First-principles data

r2SCAN on HSE06 geometries gives Be on Al's site next to C on N's site in wurtzite AlN [P63mc] (charge +1, spin 1/2, about Cs symmetry, nucleus: N with 1 C at 1.53 Å, 1 Be at 1.68 Å and 2 Al at 2.02 Å, 1.53 Å from the atom with the most spin) (remark: this charge is never the stable one; in a test radical the isotropic part was over 25% off the all-electron value) an isotropic ¹⁴N hyperfine coupling a of 8.14 MHz and an axial ¹⁴N hyperfine coupling b (A∥ = a + 2b) of 6.38 MHz.
DD-PBE0 on HSE06 geometries gives the P–F complex (P_{Si}–F_{O}) in sinoite (Si₂N₂O) (charge +1, spin 1/2, about C1 symmetry, nucleus: N with 1 P at 1.64 Å and 2 Si at 1.76 to 1.77 Å, 1.64 Å from the atom with the most spin) an isotropic ¹⁴N hyperfine coupling a of 15.6 MHz, an axial ¹⁴N hyperfine coupling b (A∥ = a + 2b) of 5.66 MHz, a quadrupole coupling eQVzz/h of ¹⁴N of -2.74 MHz and a net spin on the atom (in its Voronoi cell) of 0.098 electrons.
DD-PBE0 on HSE06 geometries predicts that Si on B's site next to a vacancy of B in BN [F-43m] (charge 0, spin 1, about Cs symmetry, nucleus: N with 3 B at 1.52 to 1.53 Å, with the most spin) has an isotropic ¹⁴N hyperfine coupling a of 25.4 MHz, an axial ¹⁴N hyperfine coupling b (A∥ = a + 2b) of 18.0 MHz, a quadrupole coupling eQVzz/h of ¹⁴N of 2.65 MHz and a net spin on the atom (in its Voronoi cell) of 0.674 electrons.
PBEsol on HSE06 geometries gives the Sc–As complex (Sc_{Ga}–As_{N}) in wurtzite GaN (charge +2, spin 1, about Cs symmetry, nucleus: N with 4 Ga at 1.91 to 1.97 Å, 3.24 Å from the atom with the most spin, mean of 2 alike) an isotropic ¹⁴N hyperfine coupling a of 2.37 MHz, an axial ¹⁴N hyperfine coupling b (A∥ = a + 2b) of 2.13 MHz, a quadrupole coupling eQVzz/h of ¹⁴N of -0.38 MHz and a net spin on the atom (in its Voronoi cell) of 0.088 electrons.